Calculated properties

## CoAuCu4Sn6(100) surface (C2/m, #12), 6.2 Å thick film
SG4 results
DOS within ~0.2 eV of E_F: 0.573 states/eV per atom

## Ti5RhPd4 (P4/mmm), (110) surface, 8.0 Å film
r2SCAN meta-GGA results
DOS within ~0.2 eV of E_F: 1.350 states/eV per atom